[LDA] WGeSi (Cmcm, orthorhombic), -1.6% uniaxial deformation along [100]: longest W bond length in the first coordination shell = 2.712 Å, strain averaged over the two transverse directions = 0.245 %
[r2SCAN] ordered W0.5Mo0.5 (Ama2, orthorhombic), (010) biaxial strain, ε = +0.8%: longest W bond length in the first coordination shell = 3.122 Å, (010) out-of-plane strain = -0.713 %